Simulation summary

DFT (r2SCAN) predicts that the (30-32) surface of LuRhSn (P-62m) has a vacuum work function of 4.03 eV. DFT (r2SCAN) predicts that the (201) surface of La8Sc7SbO24 (P-1) has a specific surface energy of 0.94 J/m². DFT (r2SCAN) gives the (10-1) surface of NbPt3 (P21/m) a vacuum work function of 4.92 eV. G0W0 from r²SCAN (with r²SCAN's spin-orbit coupling added) predicts that ZrTaN3 (#62) has a computed lowest direct G₀W₀ quasiparticle gap including SOC of 0.42 eV and a computed offset of the smallest direct gap above the band gap in G0W0 with SOC of 0.00 eV.